Task: estimate the r2SCAN+rVV10 result for a substitutional magnesium impurity at the indium site (Mg_In) in orthorhombic Au4InSn2 (Pbam) (sublattice concentration 1/4) (remark: doubtful).
Answer: density of states within about 0.4 eV of the Fermi level 0.285 states/eV per atom

Task: estimate the r2SCAN meta-GGA result for a substitutional cadmium impurity at the gold site (Cd_Au) (6-fold site) in rhombohedral YPdAu4 (R3m) (25% Cd-doped).
Answer: density of states within about 0.4 eV of the Fermi level 0.401 states/eV per atom

Task: estimate the HSE06 hybrid DFT result for a neutral vanadium antisite on the niobium site in tetragonal NbVGe2Sb2 (P4mm) (24-atom simulation cell).
Answer: density of states within about 0.4 eV of the Fermi level 0.195 states/eV per atom

Task: estimate the AM05 result for a neutral Mo-on-W antisite (8-fold site) in Ta2W3Mo2 (C2/m) (28-atom cell).
Answer: density of states within about 0.4 eV of the Fermi level 0.546 states/eV per atom

Task: estimate the PBEsol+SOC result for tetragonal MgCoPd6 (P4/mmm).
Answer: density of states within about 0.4 eV of the Fermi level 1.114 states/eV per atom, largest spin moment on one atom 2.014 μB and largest orbital moment on one atom, in size 0.094 μB

Q: What does rev-vdW-DF2 give for a substitutional manganese impurity at the nickel site (Mn_Ni) in cubic TiRuNiAl (F-43m) (sublattice concentration 1/8)?
A: The density of states within about 0.4 eV of the Fermi level is 0.594 states/eV per atom.

Task: estimate the r2SCAN+rVV10 result for a neutral titanium antisite on the iron site (Ti_Fe) in cubic Ti2FeIr (Fm-3m) (32-atom simulation cell).
Answer: density of states within about 0.4 eV of the Fermi level 0.563 states/eV per atom, spin polarisation near the Fermi level 25.40 %, net spin moment of the cell 8.009 μB and largest spin moment on one atom 1.919 μB

Q: What does HISS give for Hf2RhAu3 (P4mm)?
A: The density of states within about 0.4 eV of the Fermi level is 0.308 states/eV per atom.

Q: What does r2SCAN+SOC give for the neutral tantalum vacancy (V_Ta) (site 2 of 3) in monoclinic HfTa5W6 (C2/m) (24-atom simulation cell)?
A: The density of states within about 0.4 eV of the Fermi level is 0.917 states/eV per atom.

Task: estimate the HSE06 hybrid DFT result for a neutral C vacancy in Hf3NbCN2 (Imm2) (35-atom cell).
Answer: density of states within about 0.4 eV of the Fermi level 0.343 states/eV per atom

Q: What does r2SCAN meta-GGA give for a neutral Ti vacancy in Ti2MoRu (P4/mmm) (32-atom cell)?
A: The density of states within about 0.4 eV of the Fermi level is 0.760 states/eV per atom.

Task: estimate the DFT (PBEsol) result for YV4Fe8 (I4/mmm).
Answer: density of states within about 0.4 eV of the Fermi level 1.184 states/eV per atom, spin polarisation near the Fermi level -4.68 % and largest spin moment on one atom 1.316 μB